DFT results

1. Ta2V3Mn in R-3m: the bands' velocities (r2SCAN, with PBEsol's spin-orbit correction) plasma frequency (r2SCAN, with any SOC correction) 3.88 eV
2. V2SnC MAX phase in P63/mmc: the bands' velocities (r2SCAN, with PBEsol's spin-orbit correction) plasma frequency (r2SCAN, with any SOC correction) 4.73 eV
3. Zr₂GeTe in P6₃/mmc, spin-orbit: if heavy: the bands' velocities (r2SCAN, with PBEsol's spin-orbit correction) plasma frequency (r2SCAN, with any SOC correction) 2.37 eV
4. TaPd2 in Immm: the bands' velocities (r2SCAN, with PBEsol's spin-orbit correction) plasma frequency (r2SCAN, with any SOC correction) 5.44 eV
5. In₂SbTe in P4/mmm: the bands' velocities (r2SCAN, with PBEsol's spin-orbit correction) plasma frequency (r2SCAN, with any SOC correction) 5.81 eV
6. Cr3Si-type Zr₃Hg: the bands' velocities (r2SCAN, with PBEsol's spin-orbit correction) plasma frequency (r2SCAN, with any SOC correction) 3.42 eV
7. Mg₁₆Al₁₂Sn in I4̄3m: the bands' velocities (r2SCAN, with PBEsol's spin-orbit correction) plasma frequency (r2SCAN, with any SOC correction) 4.29 eV
8. LiPt in P-6m2: the bands' velocities (r2SCAN, with PBEsol's spin-orbit correction) plasma frequency (r2SCAN, with any SOC correction) 6.41 eV